1. LaPdTl (No. 189): DFT-r2SCAN lightness (L*) 77, CIE a* 1, colour coordinate b* 9, metric chroma C*$_{ab}$ 9